Simulation summary

TaTiS<sub>2</sub>Se<sub>2</sub> (space group No. 12) (+1.5% (100) biaxial strain, out-of-plane dimension fixed) was studied in DFT-LDA, where its density of states within about 0.2 eV of the Fermi level equals 0.448 states/eV per atom.
Within PET-OMat-S+D3(BJ) (machine-learned potential), rock salt BaSe (space group No. 225) is found to have a longitudinal speed of sound in a polycrystal of 3.681 km/s, a transverse speed of sound in a polycrystal of 2.093 km/s and an elastic Debye temperature of 209.6 K.
Within RPBE, a two-dimensional crystal of SnSe<sub>2</sub> is found to have an ionization energy of 6.04 eV.
SnCdO<sub>2</sub> (space group No. 8) (with the lattice vectors of SnGeO<sub>2</sub>) was studied in r2SCAN meta-GGA, where its electron effective mass equals 0.18 electron masses.
Within DFT (PBEsol), anti-CdI2-type Ta<sub>2</sub>C (under 15 GPa pressure) is found to have a density of states within about 0.2 eV of the Fermi level of 0.231 states/eV per atom.
TiSiC<sub>2</sub> (space group No. 156) (+3% (0001) biaxial strain) was studied in DFT (PBEsol), where its strain normal to the (0001) plane equals -1.890 %.
SiO<sub>2</sub> (space group No. 182) (+0.75% (11-20) biaxial strain) was studied in DFT (PBE), where its electron effective mass equals 0.56 electron masses. In the lab, SiO2 (amorphous) shows an electron mass of 0.5 m_e (film, tunnelling effective mass, thermally grown thin oxide, Fowler-Nordheim tunnelling).
MgZn<sub>5</sub>S<sub>6</sub> (space group No. 8) was studied in GLLB-SC, where its calculated smallest direct gap equals 3.770 eV.